AlN(0001) with 3/4 ML of F (1 ML = one per top-layer Al atom), surface Al atom (bonded to 3 N and F; 1.8 Å below the adsorbate-free surface's top heavy atom) beside intact adsorbed HNMe2, coverage = 1.00/nm2 | r²SCAN ΔSCF on r²SCAN+rVV10 geometries (remark: its lab check passed, but had no case like this; the slab has an unscreened polarization field; the slab's own field lowers the top's lines by roughly 0.55 eV against the substrate's; its calibration, in a metal, may not carry over; a bond of the surface opens) | core-level Al 2p3/2 binding energy (from the vacuum level of the adsorbate-free surface, calibrated to one measured line): 80.86 eV